DFT results

Compound; Symmetry; System; Theory; Remark; Result
PtFe2; C2/m; -; PBE; -; "N(E) within ~0.2 eV of EF 0.833 states/eV per atom; spin polarization ratio near the Fermi energy -58.43 %; highest spin moment of any atom 2.773 μ_B"
C15 Co2Zr; Fd-3m; ISPIN = 1; WC; -; N(E) within ~0.2 eV of EF 1.307 states/eV per atom
TaSnSe4; -; sheet, +1% biaxial strain in its plane; AM05; -; "N(E) within ~0.2 eV of EF 0.448 states/eV per atom; E_strain 2.197 meV atom⁻¹; average in-plane stress σ2D (+ tensile, − compressive) 0.681 N/m"
CSeSi2Te5; P3m1; at a pressure of 1 GPa; LDA; doubtful; N(E) within ~0.2 eV of EF 0.158 states/eV per atom
InLiPt2; P4/mmm; lattice parameters set to Pt2CuIn values; PBEsol; -; "N(E) within ~0.2 eV of EF 0.305 states/eV per atom; average band velocity magnitude at EF 8.182 10⁵ m/s; polarization-averaged intraband plasma energy 7.186 eV; intraband plasma frequency ωp (E ∥ ab) 6.794 eV; intraband plasma frequency ωp (E ∥ c) 7.910 eV; (ρλ)_avg over directions 9.977 10⁻¹⁶ Ω m²"
Ge2Ni3PdSi2; Pm; (001)-plane biaxial strain: -1%; PBE; -; "N(E) within ~0.2 eV of EF 0.330 states/eV per atom; E_strain 1.642 meV atom⁻¹; mean in-plane stress (negative in compression) -1.909 GPa"
CdPd6Au; P4/mmm; -; rVV10; -; N(E) within ~0.2 eV of EF 1.019 states/eV per atom
Nb3ZrCN3; Pm; +2.4% biaxial strain in the (001) plane, other dimensions held; r2SCAN; -; N(E) within ~0.2 eV of EF 0.410 states/eV per atom
Ag3Mo2Ni3; Pm; +4.5% shear deformation between [010] and [100]; revTPSS; -; N(E) within ~0.2 eV of EF 0.829 states/eV per atom
cubic double perovskite CrO6ReSr2; -; -; PBE; doubtful; "N(E) within ~0.2 eV of EF 0.237 states/eV per atom; spin polarization ratio near the Fermi energy -99.92 %; highest spin moment of any atom 2.227 μ_B"
Sr2TiRuO6; I4/m; -; rev-vdW-DF2; -; "N(E) within ~0.2 eV of EF 0.276 states/eV per atom; spin polarization ratio near the Fermi energy -66.01 %; highest spin moment of any atom 1.373 μ_B"
TiS; P63/mmc; -; PBEsol; -; "N(E) within ~0.2 eV of EF 0.618 states/eV per atom; average band velocity magnitude at EF 2.686 10⁵ m/s"
Si4Ti3Zr; Pm; at a pressure of 4 GPa; MS2; -; N(E) within ~0.2 eV of EF 0.271 states/eV per atom
Ta2Mo3Co3; Amm2; at 2.5 GPa; PBE; -; N(E) within ~0.2 eV of EF 1.254 states/eV per atom
CoMnNiPt; Pmmm; (001)-plane biaxial strain: -1.5%; PBE; -; "N(E) within ~0.2 eV of EF 1.052 states/eV per atom; average band velocity magnitude at EF 2.818 10⁵ m/s; spin polarization ratio near the Fermi energy 37.48 %; highest spin moment of any atom 2.855 μ_B"
Ag2PdSn; Fm-3m; -; PBE; -; "N(E) within ~0.2 eV of EF 0.360 states/eV per atom; average band velocity magnitude at EF 8.966 10⁵ m/s; polarization-averaged intraband plasma energy 6.683 eV; (ρλ)_avg over directions 10.62 10⁻¹⁶ Ω m²"
BIn2Sb3; Imm2; uniaxial strain ∥ [001]: +2.4%, transverse dimensions constant; PBE+D3(BJ); -; "N(E) within ~0.2 eV of EF 0.088 states/eV per atom; E_strain 4.319 meV atom⁻¹; applied uniaxial stress (σ > 0 for tension) 1.942 GPa"
hexagonal close-packed Zr; -; +3.38% shear deformation between [0001] and [1-100]; PBEsol; -; "N(E) within ~0.2 eV of EF 1.021 states/eV per atom; average band velocity magnitude at EF 3.272 10⁵ m/s; E_strain 1.663 meV atom⁻¹; shearing stress (τ) 0.742 GPa"
hexagonal BaS3V; -; -; r2SCAN; -; "N(E) within ~0.2 eV of EF 0.423 states/eV per atom; spin polarization ratio near the Fermi energy 92.22 %; highest spin moment of any atom 1.127 μ_B"
NbO6Sr2Ti; P4/mmm; +2.25% shear deformation between [110] and [001]; PBE; -; N(E) within ~0.2 eV of EF 0.183 states/eV per atom
InAuSb2; R3m; -; PBE; -; "N(E) within ~0.2 eV of EF 0.661 states/eV per atom; average band velocity magnitude at EF 5.707 10⁵ m/s"
AlLiP2Pb; Pmmm; lattice parameters set to LiPbAlAs2 values; LDA; -; N(E) within ~0.2 eV of EF 0.529 states/eV per atom
ZrGa2-type Al2Ti; -; uniaxial strain ∥ [100]: +2.4%, transverse dimensions constant; WC; -; N(E) within ~0.2 eV of EF 0.475 states/eV per atom
HfMoTe4; P-6m2; -; r2SCAN; -; N(E) within ~0.2 eV of EF 0.221 states/eV per atom